## SnMgF6 (space group No. 225)
PBEsol+D3(BJ)-ATM results
formation enthalpy: -2.91 eV/atom

## Pd3Cs2Se4 (space group No. 69)
AM05 results
formation enthalpy: -0.74 eV/atom